First-principles data

Formula	Symmetry	System	Method	Volume [Å³/atom]
WSeS	P$\bar{6}$m2	uniaxial [11$\bar{2}$0] strain of -2.25%	SevenNet-0+D3(BJ) (machine-learned potential)	18.7